Compound & Symmetry & Case & Theory & Remark & log10 of the equilibrium concentration of dissolved O in atoms per host atom at 100 °C & log10 of the equilibrium concentration of dissolved O in atoms per host atom at 400 °C & log10 of the equilibrium concentration of dissolved O in atoms per host atom at 800 °C \\
\hline
Cu-Al compound CuAl2 & I4/mcm & interstitial O, O2 partial pressure of 1 bar, provided no compound precipitates & r2SCAN+rVV10 on rescaled r2SCAN geometries & not checked against measurements; beyond the dilute limit, so only a formal value & 50.3 & 25.6 & 14.2 \\
Pt & Fm-3m & interstitial O, under 1 bar of O2, if no compound forms & r²SCAN & this method missed its lab check on heats of solution; run without spin, though r2SCAN would give the crystal moments & -24.6 & -15.7 & -11.5 \\
V & Im-3m & interstitial O, O2 partial pressure of 1 bar, provided no compound precipitates & r2SCAN+rVV10 on rescaled r2SCAN geometries & the same calculation in r2SCAN missed its lab check on heats of solution; run without spin, though r2SCAN would give the crystal moments; beyond the dilute limit, so only a formal value & 61.8 & 32.3 & 18.7 \\
Rh-Al compound RhAl & Pm-3m & interstitial O, O2 partial pressure of 1 bar, provided no compound precipitates & PBEsol on rescaled r2SCAN geometries & not checked against measurements & -9.2 & -7.0 & -5.9 \\
hafnium nitride HfN & Fm-3m & interstitial O, O2 partial pressure of 1 bar, provided no compound precipitates & r²SCAN & not checked against measurements; beyond the dilute limit, so only a formal value & 5.3 & 0.6 & -1.5 \\
Cu & Fm-3m & bound vacancy–oxygen pair, vacancies in thermal equilibrium, H2O and H2 partial pressures of 1 bar each, neglecting compound formation & PBEsol on rescaled r2SCAN geometries & not checked against measurements & -40.5 & -22.8 & -14.4 \\
Ni-Al compound Ni2Al3 & P-3m1 & interstitial O, O2 partial pressure of 1 bar, provided no compound precipitates & RPBE on rescaled r2SCAN geometries & not checked against measurements; beyond the dilute limit, so only a formal value & 23.5 & 11.2 & 5.6 \\
IrAl & Pm-3m & interstitial O, under 1 bar of O2, if no compound forms & r²SCAN & not checked against measurements; the real crystal is probably full of vacancies, unlike this ideal one & -19.0 & -12.4 & -9.3 \\
Pt-Al compound PtAl2 & Fm-3m & interstitial O, O2 partial pressure of 1 bar, provided no compound precipitates & PBEsol on rescaled r2SCAN geometries & not checked against measurements; a lower, broken-up form of the interstitial isn't counted; beyond the dilute limit, so only a formal value & 16.9 & 7.8 & 3.6 \\
Au & Fm-3m & interstitial O, under 1 bar each of H2O and H2, if no compound forms & RPBE on rescaled r2SCAN geometries & the same calculation in r2SCAN missed its lab check on heats of solution & -51.3 & -29.2 & -18.7 \\
W & Im-3m & bound vacancy–oxygen pair, exposed to O2 gas at 1 bar, equilibrium vacancy population, compound formation suppressed & r2SCAN+rVV10 on rescaled r2SCAN geometries & not checked against measurements & -18.9 & -12.1 & -8.9 \\
Hf & P6_3/mmc & interstitial O, O2 partial pressure of 1 bar, provided no compound precipitates & PBEsol on rescaled r2SCAN geometries & the same calculation in r2SCAN missed its lab check on heats of solution; beyond the dilute limit, so only a formal value & 72.0 & 37.9 & 22.1 \\
Zr & P63/mmc & interstitial O, under 1 bar of O2, if no compound forms & r²SCAN & this method missed its lab check on heats of solution; beyond the dilute limit, so only a formal value & 76.7 & 40.5 & 23.8 \\
Ti-Al compound TiAl3 & I4/mmm & interstitial O, O2 partial pressure of 1 bar, provided no compound precipitates & r2SCAN+rVV10 on rescaled r2SCAN geometries & not checked against measurements; beyond the dilute limit, so only a formal value & 27.4 & 13.3 & 6.9 \\